Calculated properties

rutile hafnium dioxide, (001) surface, 9.7 Å thick film by DFT-r2SCAN => EA 1.7 eV; vs lab value: HfO2 (phase not stated): electron affinity = 2.5 eV
orthorhombic indium gallium aluminum arsenide (InGaAlAs3) in Imm2, (100) surface, 10.3 Å thick film by DFT-PBEsol => γ_surf 0.7 J m-2
Al3Ga3As4P2 in Cm by DFT-PBEsol => average nearest-neighbor distance around As (CN = 4) 2.444 Å, average nearest-neighbor distance around P (CN = 4) 2.386 Å
orthorhombic TiPN3 in Amm2, Sb incorporated on the Ti sublattice (SbTi), 1 of 6 replaced by DFT-r2SCAN => a-axis lattice constant 2.842 Å, lattice parameter b 5.359 Å, c-axis lattice parameter 8.452 Å, mean dopant–neighbour distance over the 5 closest atoms 2.027 Å, change in average atomic volume 1.194 %
tetragonal indium aluminum arsenide (In2AlAs3) in I-4m2, neutral missing As atom (VAs) (next to 2 Al and 2 In), 30-atom supercell by PBE+D3(BJ) => calculated width of the largest electronic gap close to EF 0.599 eV, calculated E_LUMO − E_HOMO 0.000 eV
Hg5Se2Te3 in C2 by DFT-PBE => shortest interatomic distance 2.720 Å
trigonal intermetallic Au3CuSn4 in P-3m1, As incorporated on the Sn sublattice (AsSn) (next to 3 Au and 3 Cu), 1 of 16 replaced by DFT-r2SCAN => density of states within about 0.4 eV of the Fermi energy 0.331 states/eV per atom
rhombohedral ordered LiTa0.5Nb0.5O3 in R3, neutral missing Nb atom (VNb), 40-atom supercell, elemental reference states by DFT-PBE => defect formation enthalpy ΔHf 16.0 eV
TaW2 in Fmmm, neutral H interstitial, 36-atom cell by DFT-PBEsol => density of states within about 0.4 eV of the Fermi energy 0.444 states/eV per atom
rhombohedral magnesium lead selenide (MgPb3Se4) in R-3m, neutral interstitial Pb (Pb_i), 32-atom supercell by PBE0 => calculated width of the largest electronic gap close to EF 1.022 eV, calculated E_LUMO − E_HOMO 1.022 eV
monoclinic titanium tin sulfide (TiSnS4) in C2/m, sheet, N = 3 layers by PBE+D3(BJ) => cleaving energy 0.4 J m-2
hexagonal lanthanum scandium oxide in P63/mmc, (10-10) surface, 9.7 Å thick film by DFT-PBEsol => average nearest-neighbor distance ⟨dNN⟩ 2.102 Å, slab thickness between the outermost nuclei 8.561 Å, shortest interatomic distance 1.963 Å
rhombohedral scandium trichloride in R-3 by vdW-DF-C09 => calculated lowest direct band-gap energy E_dir 3.749 eV
CoAl7 in P2/m, (110) surface, 9.6 Å film by DFT-PBEsol => γ_surf 0.8 J m-2
AgAl in P3m1 by revTPSS => density of states within about 0.4 eV of the Fermi energy 0.327 states/eV per atom
Ta2NbSb in Ama2 by MACE-MPA-0 (machine-learned potential) => V/N 19 Å3/atom
monoclinic ordered Ta0.5Nb0.5Ru in P2/m, (100) surface, 9.0 Å thick film by DFT-r2SCAN => density of states within about 0.2 eV of the Fermi energy 0.509 states/eV per atom
orthorhombic ordered Hf0.25Ti0.75O2 in C222, N incorporated on the O sublattice (NO) (site 1 of 3), 1 of 24 replaced by DFT-PBEsol (remark: doubtful) => max. atomic spin moment ms 0.531 μ_B
orthorhombic ordered Sn0.5Si0.5O2 in Cmmm, (010) surface, 16.1 Å thick film by DFT-r2SCAN => average nearest-neighbor distance ⟨dNN⟩ 1.841 Å, slab thickness between the outermost nuclei 15.26 Å, shortest interatomic distance 1.737 Å
SiGeAs2O in P21 by MACE-MPA-0 (machine-learned potential) => compression modulus 30 GPa
monoclinic ordered WAsI0.25Br0.75 in Pm by DFT-r2SCAN (remark: doubtful: it includes the strain energy of another functional's geometry) => ΔHf 0.1 eV atom⁻¹
trigonal magnesium cadmium zinc oxide (MgCdZnO3) in P3m1, neutral Li interstitial (Li_i), 24-atom supercell, elemental reference states by r²SCAN+D4 => defect formation enthalpy ΔHf 2.0 eV
A-type yttrium(III) oxide in P-3m1 by HSE06@PBE => calculated band gap 5.9 eV; vs lab value: Y2O3 (Ia-3): band gap = 5.6 eV (approximate)
orthorhombic intermetallic Ti2Cu12AlNi in Fmm2 by DFT-r2SCAN => ρ 8.070 g/cm³, average nearest-neighbor distance ⟨dNN⟩ 2.510 Å, a-axis lattice constant 8.506 Å, lattice parameter b 10.25 Å, c-axis lattice parameter 8.909 Å, average nearest-neighbor distance around Al (CN = 12) 2.584 Å
rhombohedral ZrNbBSi in R3m, (11-20) surface, 3.4 Å thick film by RPBE (remark: doubtful: the gap is so narrow that the bands may be crossed or inverted) => calculated band gap 0.0 eV
rhombohedral yttrium indium chloride (YInCl2) in R3m by PET-MAD-S 1.6 (machine-learned potential) (remark: doubtful: it includes the strain energy of another functional's geometry) => ΔHf -1.4 eV atom⁻¹
tetragonal ordered HfVGe0.5Si0.5 in P4mm, neutral interstitial vanadium, 24-atom supercell by DFT-PBE => largest displacement magnitude among host-lattice atoms 1.219 Å
face-centered cubic elemental ruthenium, neutral vacancy (VRu), 27-atom supercell by AM05 => density of states within about 0.4 eV of the Fermi energy 1.027 states/eV per atom
triclinic Ga6P3Sb2As in P1, neutral missing Sb atom (VSb), 48-atom supercell, elemental reference states by MACE-MPA-0 (machine-learned potential) => defect formation enthalpy ΔHf 1.6 eV
hexagonal CsMgCl3 in P63/mmc, Ba substituting for Cs, 1 in 6 by MACE-MPA-0 (machine-learned potential) => substitutional energy 0.0 eV
cubic ordered Sn0.5Ge0.5 in F-43m, (110) surface, 8.6 Å layer with hydrogen surface passivation by DFT-PBE => EA 4.0 eV
orthorhombic strontium calcium silicide (SrCaSi) in Pnma, (001) surface, 9.1 Å thick film by DFT-HSE06 => ionization potential (IP) 2.6 eV